Computed values

ωB97M-V//ωB97X-D3(BJ) run on OH⁻ + BCl2 fragmentation channel of gas-phase BCl2(OH)⁻ (remark: not checked against measurements; the ion is at best metastable) finished: fragmentation energy at 0 K = 4.31 eV
PBEsol on HSE06 geometries run on Al2O3/Ge(001), model's 4 O atoms bonded to four Al in the amorphous Al2O3 in a stack (remark: atoms' shifts narrowly missed their lab check; one small model of the interface) finished: mean initial-state ΔBE(O 1s) relative to the a-Al2O3 interior average = 0.37 eV, minimum O 1s binding energy shift without final-state screening, measured from the average line inside the amorphous Al2O3 = -0.06 eV, maximum initial-state O 1s XPS chemical shift, measured from the mean peak position inside the amorphous Al2O3 = 0.81 eV